First-principles data

At the DFT (PBEsol) level, the (110) face of theta-aluminum oxide (C2/m) (slab thickness = 8.6 Å) (remark: doubtful: it includes the strain energy of another functional's geometry) shows a surface energy per unit area of 2.24 J/m^2. Experiment gives Al2O3 (phase not stated) a mean surface energy of 0.905 J/m² (polycrystal).